{"formula": "α-cristobalite SiO₂(101) with 4.9 single Si-OH groups per nm²", "case": "reaction O-SiMe2(NMe2)* + O3 → O-SiMe2(NMeCH2-OOOH)* (oxidant's insertion; following O-H* + SiMe2(NMe2)2 → O-SiMe2(NMe2)* + HNMe2; the grafted Si is bonded to one O of the surface), 1.63 nm² cell", "xc": "r2SCAN+rVV10", "remark": "not checked against measurements; the surface has already gained unpaired spins", "precursor-state adsorption energy before reaction (negative = bound) [eV]": -0.44}
{"formula": "amorphous Si3N4 with 4.3 NH2 and 4.3 NH per nm²", "case": "reaction N-H* + SiMe3(NMe2) → N-SiMe3* + HNMe2 (first ligand exchange), 1.16 nm² cell", "xc": "ωB97M-V//r2SCAN+rVV10", "remark": "not checked against measurements; one patch of a glass that a learned potential made", "precursor-state adsorption energy before reaction (negative = bound) [eV]": -0.74, "reaction energy from separated reactants to separated products, best site found [eV]": -0.63}
{"formula": "F-terminated Si(100)-(2×1) (one F per dimer atom)", "case": "etch step (*Si)2(*SiF)SiF + HF(g) → (*Si)2SiF2 + *SiHF (HF breaking the Si-Si dimer bond; biaxially strained by -2%), 1.14 nm² cell", "xc": "r2SCAN+rVV10", "remark": "not checked against measurements", "adsorption energy of the pre-reaction complex (negative if exothermic) [eV]": -0.42, "reaction energy ΔEr (product relative to isolated reactants) [eV]": -1.59}
{"formula": "adsorbate-free Si(001)-(2×1)", "case": "reaction SiH3Cl(g) → SiH2Cl* + H* (dissociative adsorption) at the two atoms of one dimer (bare Ge and bare Ge), 2.36 nm² cell", "xc": "r2SCAN+rVV10", "remark": "not checked against measurements", "precursor-state adsorption energy before reaction (negative = bound) [eV]": -0.46, "ΔE_rxn from the separated reactants to the product [eV]": -1.72}